DFT results

We ran PBEsol on PbCoRh2 [I4/mmm] (under +4.5% shear between [001] and [100]) and found that its mean nearest-neighbor separation is 2.655 Å, its min. Pb–1NN distance is 2.677 Å and its longest center-to-vertex distance in the Pb coordination polyhedron is 2.857 Å. We ran optB88-vdW on Al3In2N5 [Immm] and found that its calculated min. direct gap is 2.229 eV. When Pd9MoTa2 [P4/mmm] is calculated with r²SCAN, the E_form is -0.24 eV/atom. When a two-dimensional (2D) nanosheet of Sn2SeTe (ε_biax = +1% in plane) is calculated with HSE06, the calculated VBM–CBM gap is 1.35 eV.